{"compound": "SnPbSSe", "space_group": "Pmmn", "method": "PET-OMat-S (machine-learned potential)", "remark": "without LO-TO splitting", "top optical phonon [cm-1]": 183}